Calculated properties

crystal, symmetry, case, method, remark, result
AlAs (F-43m) with S on 1.56% of the As sites (3.4×10²⁰ cm⁻³), -, "periodic array of neutral dopants, at the undoped r2SCAN lattice, no spin-orbit coupling", HSE06 on r2SCAN geometries, this method missed its lab check, calculated ΔEg on doping (host-like band edges) -0.024 eV
o-hafnium oxide, Pca2₁, "O-site vacancy adjacent to a Si-on-Hf substitution, charge +1, spin 1/2, on the O site with 4 Hf at a mean 2.18 Å, about C1 symmetry, nucleus: Si with 5 O at 1.74 to 1.86 Å, part of the defect, 3.77 Å from the atom with the most spin", HSE06, the electron may be partly the host's own; the isotropic part lacks core polarization, smallest-magnitude principal value of the ²⁹Si hyperfine tensor -6.43 MHz; ²⁹Si principal hyperfine coupling constant (intermediate in magnitude) -6.50 MHz; silicon-29 hyperfine interaction along the principal axis of strongest coupling -7.62 MHz
free-standing fluorite (Fm-3m) CeO₂(100) slab with 6 cation layers, -, with 3 HF taken up on each face per 29 Å² cell, HSE06 on r2SCAN+rVV10 geometries, not checked against measurements; some molecules are loosely bound and turn easily; sensitive to the arrangement of H, "absolute value of the vacuum-level discontinuity across the film 0.00 eV; change in ionization potential relative to the bare film (from the bulk VBM, averaged over both surfaces) 0.14 eV"
bare β-Si3N4(0001), -, "C atom (bonded to 3 H and N; C-N 1.48 Å; one of 4 alike) of intact adsorbed ZrCp(NMe2)3, coverage 0.67 per nm²", r2SCAN on r2SCAN+rVV10 geometries, "the surface is metastable, as it has a lower form; partly dissociated, with a bond stretched by over 18%", "ground-state Bader charge of C 0.27 e; Bader atomic charge q(C) in the core-hole final state, hole charge counted -0.80 e; increase in the adsorbate's Bader electron population with the core hole (an overestimate of the charge transfer) 0.15; spread of the C 1s initial-state shifts across like atoms (highest minus lowest) 0.32 eV"
diniobium nitride, P3̄1m, interstitial Au diffusion, PBEsol on r2SCAN geometries, "not checked against measurements; a lower, disordered structure isn't counted", "in-plane migration barrier, (001) plane 1.04 eV; upper-bound activation energy for migration in three dimensions 2.46 eV; formation energy of the highest transition state for Au migration, referenced to bulk Au 7.69 eV"
pentatitanium trisilicide, P6₃/mcm, "Ca diffusing by the vacancy mechanism, on Ti's site, paired with a vacancy of Ti, rich limits set by the pure elements or spontaneous vacancies, ignoring other compounds", PBEsol on r2SCAN geometries, the same calculation in r2SCAN missed its lab check; an upper bound; diffusion in real samples may be far faster, Ti-rich activation energy for diffusion via equilibrium vacancies 5.68 eV; Si-rich activation energy for diffusion via equilibrium vacancies 4.33 eV
Pd(111) (clean surface), -, "N atom (in H6NSi3; bonded to 3 Si, and to Pd of the surface) of reacted trisilylamine (split into H6NSi3 (on Pd) and 3 × H (on Pd)), coverage 0.95 per nm²", r2SCAN ΔSCF on r2SCAN+rVV10 geometries, "its lab check passed, but had no case like this; other products may be lower", BE(N 1s) relative to the Fermi edge with single-line experimental calibration 397.01 eV
AlN(0001) with 75% F coverage relative to the top-layer Al sites, -, "C atom (bonded to 3 H and C; C-C 1.55 Å) of intact adsorbed ZnEt2, coverage 1.00 per nm²", PBEsol ΔSCF on r2SCAN+rVV10 geometries, "not checked against measurements; the slab has an unscreened polarization field; at best metastable, as a reacted form is lower; a bond of the surface opens", C 1s CLS referenced to C bonded to 3 H and C in the free ZnEt2 molecule 0.99 eV
rupture of the silicon–carbon bond of the low-k organosilicate model compound Si(OH)₃-CH₃ by the HF₂⁻ anion in an aqueous medium, -, "2 further explicit waters, etchant at 1 mol/L, an alternative to the lowest path found, direct path with no adduct", DLPNO-CCSD(T)/CBS//B3LYP-D4 plus ωB97M-V/SMD solvation, this method missed its lab check, "ΔG‡(25 °C, largest rise from reactants or any earlier minimum) 165.5 kJ mol⁻¹"
amorphous InGaZnO_x (In/Ga/Zn molar ratio 3/2/1), -, "Ga atom (bonded to 4 O; to 5 O without the defect; 3.70 Å from the defect) at an O vacancy (charge +2; the missing O was bonded to 3 In; nearest metals In at 2.0 Å, In at 2.3 Å, In at 2.4 Å, Ga at 3.1 Å and Ga at 3.4 Å)", r2SCAN, such values missed their lab check; a learned potential made the glass, ⁷¹Ga C_Q 19.6 MHz; EFG tensor asymmetry 0.51
ordered Hf₀.₅Zr₀.₅O₂, Cmmm, "Re-on-Hf substitution, in the growth that favours it most, with chemical potentials relative to the elements of 0 eV for Re and -6.48 eV for Hf", r2SCAN with HSE06 band edges, the host itself is unstable; the chemical potentials are unsure; not checked against measurements, "formation energy (charge +3, Fermi level at VBM) -5.61 eV; formation energy (charge +2, Fermi level at VBM) -3.95 eV; formation energy (charge +1, Fermi level at VBM) -1.74 eV; formation energy (charge 0, Fermi level at VBM) 0.73 eV; formation energy (charge -1, Fermi level at VBM) 5.02 eV; formation energy (charge -2, Fermi level at VBM) 9.76 eV"
amorphous In-Ga oxide (In:Ga = 2:1), -, "O atom (bonded to 3 In and 1 Ga at 2.00 to 2.24 Å) (the lower in coupling of 2 such), defect-free, quenched sample 3", r2SCAN with semicore states, such values missed their lab check; a learned potential made the glass, nuclear quadrupole coupling constant C_Q of ¹⁷O -1.87 MHz